Calculated properties

* strontium magnesium silicide SrMgSi (Pnma), uniaxial [100] strain of -2%: revM11 (remark: doubtful) theoretical band gap 4.09 eV